First-principles data

KLaTa2O6 [Fm-3m] by GGA-PBEsol → formation energy from the elements -2.88 eV per atom
CrFe3 [P4/mmm] by WC → formation energy from the elements 0.06 eV per atom
Cd5Zn2S6Se [R3m] by DFT-LDA → formation energy from the elements -0.75 eV per atom
UCo2Ge2 [I4/mmm] by GGA-PBEsol → formation energy from the elements -0.32 eV per atom
La2Ni4Al3Si [P-4m2] by rVV10 (remark: doubtful: it includes the strain energy of another functional's geometry) → formation energy from the elements -0.56 eV per atom
Cd3SnS3Te [Amm2] by SCAN+rVV10 (remark: doubtful: it includes the strain energy of another functional's geometry) → formation energy from the elements -0.50 eV per atom
InScAl2N4 [I-4m2] by r2SCAN meta-GGA → formation energy from the elements -1.12 eV per atom
ordered Hf0.5Ti0.5SSe [P-3m1] by r²SCAN+rVV10 (remark: doubtful: it includes the strain energy of another functional's geometry) → formation energy from the elements -1.52 eV per atom
Bi2Se3O10 [C2/c] by rMS-RPBEl (remark: doubtful: it includes the strain energy of another functional's geometry) → formation energy from the elements -0.76 eV per atom
ordered Hg0.75Zn0.25Se0.5Te0.5 [R3m] by PET-OMat-S (machine-learned potential) → formation energy from the elements -0.24 eV per atom
SrPtMnGe2 [I-4m2] by vdW-DF (remark: doubtful: it includes the strain energy of another functional's geometry) → formation energy from the elements -0.52 eV per atom
ordered Zr0.5Ti2.5C2 [P3m1] by rev-vdW-DF2 (remark: doubtful: it includes the strain energy of another functional's geometry) → formation energy from the elements -0.77 eV per atom
CrFe2Ru [P4mm] by r2SCAN meta-GGA (remark: not the ground state; doubtful: it includes the strain energy of another functional's geometry) → formation energy from the elements 0.19 eV per atom
Pt7Cu [Fm-3m] by r2SCAN meta-GGA → formation energy from the elements -0.09 eV per atom
Ba5Mg6 [P-6m2] by PET-OMat-S (machine-learned potential) → formation energy from the elements -0.04 eV per atom
ordered Mg0.2Hg0.4Zn0.4Se [C2221] by PET-OMat-S (machine-learned potential) → formation energy from the elements -0.60 eV per atom
In5N2As2Sb [R3m] by HSE06 hybrid DFT (remark: doubtful: it includes the strain energy of another functional's geometry) → formation energy from the elements 0.12 eV per atom
Sr4PSbICl [P1] by SevenNet-l3i5+D3(BJ) (machine-learned potential) → formation energy from the elements -1.56 eV per atom
Sr2PtPd3Ga4 [P-4m2] by DFT-LDA (remark: doubtful: it includes the strain energy of another functional's geometry) → formation energy from the elements -0.75 eV per atom
FrLi3S2 [P-3m1] by HSE06 hybrid DFT → formation energy from the elements -1.09 eV per atom
Nb2ReSe4Te2 [P3m1] by MS2 (remark: doubtful: it includes the strain energy of another functional's geometry) → formation energy from the elements -0.53 eV per atom
Ag2MoBr6 [R-3] by rev-vdW-DF2 → formation energy from the elements -0.64 eV per atom
In3GaAs3Sb [Amm2] by HSE06 hybrid DFT → formation energy from the elements -0.33 eV per atom
Pb4CdS3Se2 [R3m] by HSE06 hybrid DFT → formation energy from the elements -0.57 eV per atom
Ag2TcF6 [P-3m1] by r2SCAN meta-GGA → formation energy from the elements -1.69 eV per atom
PtNi2CuCo4 [P4mm] by DFT-LDA (remark: doubtful: it includes the strain energy of another functional's geometry) → formation energy from the elements 0.11 eV per atom
V2FeCo [P4/mmm] by SCAN (remark: doubtful: it includes the strain energy of another functional's geometry) → formation energy from the elements -0.13 eV per atom
Pd5Bi [Cmme] by MACE-MPA-0 (machine-learned potential) → formation energy from the elements -0.20 eV per atom
Hf4ZnGaN2 [P-6m2] by WC (remark: doubtful: it includes the strain energy of another functional's geometry) → formation energy from the elements -1.25 eV per atom
Cs2AuIrCl6 [Fm-3m] by GGA-PBEsol → formation energy from the elements -1.05 eV per atom
RuIrCo [P3m1] by LAK (remark: doubtful) → formation energy from the elements -0.02 eV per atom
Ag5Au2 [I4/mmm] by r²SCAN+SOC → formation energy from the elements -0.02 eV per atom